Within harmonic transition-state theory on optB88-vdW//rev-vdW-DF2, the surface reaction (CH₃)₂NNH₂_ads → CH₃N(CH₂)NH₂_ads + H_ads on Ru(0001) with 5.9 × 10¹⁴ cm⁻² of preadsorbed Cl (1.02 nm² cell) (remark: the same calculation in rev-vdW-DF2 missed its lab check on clean surfaces' barriers; any barrier to entering the layer is left out; may be too fast, as any rise to the separated fragments isn't counted) is found to have a log10 of the reaction probability per collision from the gas (300 °C, if the layer doesn't block it) of 0.0. the reaction Rh(EtCp)(cod)* → Rh(cyclo[C(CHCH3)CHCHCHCH])(cod)* + H* on Rh(211) precovered with 7.9 NH per nm² (1.78 nm² cell, cod: 1,5-cyclooctadiene) was studied in harmonic transition-state theory on r2SCAN+rVV10//rev-vdW-DF2 (remark: the same calculation in rev-vdW-DF2 missed its lab check on clean surfaces' barriers; any barrier to entering the layer is left out; the slab's lower magnetic state isn't used; may be too fast, as any rise to the separated fragments isn't counted), where its log10 of the reaction probability per collision from the gas (300 °C, if the layer doesn't block it) equals -0.9. the dissociation of adsorbed MoOF$_4$ into adsorbed MoF$_4$ and O on CH$_3$-precovered Mo(110) (7.1 CH$_3$ per nm²) (simulation cell of 1.12 nm² in the surface plane) was studied in harmonic transition-state theory on optB88-vdW//rev-vdW-DF2 (remark: the same calculation in rev-vdW-DF2 missed its lab check on clean surfaces' barriers; the layer rearranges into a higher form than its reference, and a lower one may exist; any barrier to entering the layer is left out; may be too fast, as any rise to the separated fragments isn't counted), where its log10 of the reaction probability per collision from the gas (300 °C, if the layer doesn't block it) equals 0.0. the reaction Ir(MeCp)(chd)* → Ir(cyclo[CH2CHCHCHCHCH])(MeCp)* + H* on Ir(211) precovered with 7.7 O per nm² (1.82 nm² cell, chd: 1,3-cyclohexadiene) was studied in harmonic transition-state theory on RPBE//rev-vdW-DF2 (remark: the barrier may be far too high, as the path may not begin at the reactant's lowest pose; may be too fast, as any rise to the separated fragments isn't counted), where its log10 of the reaction probability per collision from the gas (300 °C, if the layer doesn't block it) equals -37.0.